Sr3La(CN2)2F5 (Cm, no. 8); hybrid DFT (HSE06); magnetic moment: 0.00 μ_B/atom
Ce2HfN3 (P-3m1, no. 164), (10-12) face; DFT (r2SCAN) (remark: on (10−12), N next to Ce and Hf, H to N); E_FS(NH3 dissociation, adjacent fragments, r²SCAN): -0.95 eV
NaNbO3 (R3c), element: Na; DFT (r2SCAN); binding energy of the most weakly bound Na atom: 5.01 eV; potential vs. Na metal for removing the least tightly bound Na atom: 5.01 V; effective volume of the most weakly bound Na atom: -0.9 Å3; change in total magnetic moment of the cell on removing one Na atom: 1 μ_B; V_onset for Na extraction: 5.01 V
Ba5Ta4O15 (P-3m1, no. 164); DFT (r2SCAN); compression modulus: 128 GPa